Eu$_3$VO$_5$(OH)$_3$ (P2$_1$/m, monoclinic) by r²SCAN -> computed E$_{gap}$ 0.00 eV
CuZnSnO4 (Imma) by HSE06 -> size of the largest magnetic moment inside any copper atomic sphere 0.75 μ_B, size of the largest magnetic moment inside any oxygen atomic sphere 0.12 μ_B
BaSrMgPd (R3m, rhombohedral) by r²SCAN+rVV10 -> V/N 37.9 Å^3/atom
Ni2Cu (P-3m1) by r²SCAN -> Bader partial charge averaged over Ni sites -0.01 e, Bader partial charge averaged over Cu sites 0.02 e
LiNd$_5$S$_8$ (I$\bar{4}$, tetragonal) by HSE06 (remark: 4f levels left out) -> computed E$_{gap}$ 2.69 eV
ScCuAg (P4/nmm) by r²SCAN -> reflectivity at 450 nm 44 %, reflectivity at 550 nm 53 %, reflectivity at 633 nm 47 %, reflectivity at 650 nm 46 %
Ti$_9$Te$_{16}$ (P2/m, monoclinic) by r²SCAN+rVV10 -> formation energy from the elements -0.84 eV atom⁻¹
ZnTiTeO$_6$ (P$\bar{3}$1c, trigonal) by HSE06 -> computed E$_g$^dir 4.22 eV, computed band-gap energy (incl. SOC) 4.13 eV, computed direct band gap with SOC 4.22 eV
plutonium hexaboride (Pm$\bar{3}$m, cubic) by r²SCAN -> ρ$_{calc}$ 7.37 g/cm³ [measured: density = 7.31 g/cm³ (X-ray)]
SrSbAs (Cm, monoclinic) by r²SCAN+rVV10 -> V/N 28.7 Å^3/atom
ZrRuSn (P-62m) by r²SCAN -> plasma frequency ω$_p$ 1.21 eV, Fermi-surface rms average of v$_F$ 1.95 ×10⁵ m/s, ρ$_{0λ}$ product 87.7 ×10⁻¹⁶ Ω m², minimum plasma energy ħω_p 0.88 eV, largest principal plasma frequency 1.69 eV, ρ × λ (best axis) 57.5 ×10⁻¹⁶ Ω m²
PrMnGe (P4/nmm, tetragonal) by r²SCAN -> reflectivity at 450 nm 44 %, reflectivity at 550 nm 49 %, reflectivity at 633 nm 52 %, reflectivity at 650 nm 51 %
AgBi$_2$F$_8$ (C2/m, monoclinic) by r²SCAN -> stiffness coefficient c$_{11}$ 73.6 GPa, stiffness coefficient c$_{12}$ 56.7 GPa, stiffness coefficient c$_{13}$ 44.1 GPa, stiffness coefficient c$_{22}$ 188 GPa, stiffness coefficient c$_{23}$ 82.6 GPa, stiffness coefficient c$_{33}$ 81.4 GPa
Hf3Zr3FeSn2 (P-62m) by r²SCAN -> closest Hf–Fe contact distance 2.59 angstrom, closest Zr–Sn contact distance 3.00 angstrom
Fr3(B12H12)Br (R-3m) by r²SCAN -> E(VB) − E(VB−1) 0.00 eV
CaYPd (C2/m) by r²SCAN -> bulk modulus K 48 GPa
Na$_3$NpF$_8$ (I4/mmm, tetragonal) by r²SCAN+U -> formation energy from the elements -3.32 eV atom⁻¹ [measured: formation enthalpy = -3714 kJ/mol, or -3.2078 eV/atom (298.15 K, derived from reaction data)]
NaLiThBr$_6$ (P$\bar{3}$1c, trigonal) by r²SCAN+rVV10 -> sodium electric field gradient (V$_{zz}$) -0.011 ×10²¹ V/m², Na quadrupolar asymmetry parameter η$_Q$ 0.00, absolute value of eQV_zz/h at the sodium nucleus 0.028 MHz, highest zero-field quadrupole resonance frequency of the Na nuclei 0.014 MHz, lithium electric field gradient (V$_{zz}$) -0.011 ×10²¹ V/m², Li quadrupolar asymmetry parameter η$_Q$ 0.00
SrPdPtSn (R3m, rhombohedral) by r²SCAN -> perceptual lightness L* 77, redness (a*) 1, CIELAB b* 14, CIELAB chroma C* 14
cesium tetrachloroplatinate (P4/mmm, tetragonal) by r²SCAN+rVV10 -> hole effective mass in the ab plane 21 m_e, hole effective mass along c 11 m_e
Ti$_7$Rh (Immm, orthorhombic) by r²SCAN -> average Bader volume per Ti atom 15.4 Å3, average Bader volume per Rh atom 24.1 Å3
C12H16BN6NaS3 (P-1) by r²SCAN+rVV10 -> sodium electric field gradient (V$_{zz}$) -0.78 ×10²¹ V/m², Na quadrupolar asymmetry parameter η$_Q$ 0.57, absolute value of eQV_zz/h at the sodium nucleus 1.95 MHz, highest zero-field quadrupole resonance frequency of the Na nuclei 1.03 MHz, boron electric field gradient (V$_{zz}$) -1.63 ×10²¹ V/m², B quadrupolar asymmetry parameter η$_Q$ 0.04
Mg$_5$Pt$_3$ (C2/m, monoclinic) by r²SCAN -> unscreened Drude ħω_p 4.60 eV, minimum principal-axis bare plasma energy ħω_p,min 4.42 eV, lowest plasmon energy 8.93 eV, −Re(ε)/Im(ε) at a wavelength of 633 nm 0.90, α$_s$ (opaque sample) 30 %, visible transmittance T$_{vis}$ at a film thickness of 10 nm 35 %
LiCrBO$_3$ (P$\bar{1}$, triclinic) by r²SCAN+U -> average Bader volume per Li atom 3.0 Å3, average Bader volume per Cr atom 11.1 Å3, average Bader volume per B atom 1.4 Å3, average Bader volume per O atom 14.4 Å3